Na₃LiAl₄O₈ (C2) by PBEsol -> average of the 2 shortest interatomic distances from the Na site 2.244 Å